Calculated properties

* Na₂NiZnO₄ in P2/m: PET-MAD-S 1.6 (machine-learned potential) volume 10 Å³ per atom
* ordered GaAs₀.₂₅P₀.₂₅Sb₀.₅ in I4̄, +1% [100] uniaxial strain: HSE06 hybrid DFT lowest optical phonon at the zone centre (negative if imaginary) 72.10 cm⁻¹
* Cu3Au-type VIr₃, at 3 GPa: HSE06 hybrid DFT (remark: without LO-TO splitting) highest zone-center phonon 197 cm⁻¹
* NaSnH in P2₁/m: OFR2 volume 21 Å³ per atom
* yttrium oxide bromide in P4/nmm, at the lattice parameters of LaOBr: HSE06 hybrid DFT calculated smallest direct gap 4.889 eV
* Ta₂Ru in P3̄m1: GGA-PBEsol phonon-limited resistivity at 300 K 13 μΩ cm
* TaTiN₂ in P321: WC (remark: doubtful: it includes the strain energy of another functional's geometry) formation energy -1.4 eV per atom
* ordered InAl₀.₅Ga₀.₅BN₃ in P1, at 4.5 GPa: TASK calculated smallest direct gap 3.071 eV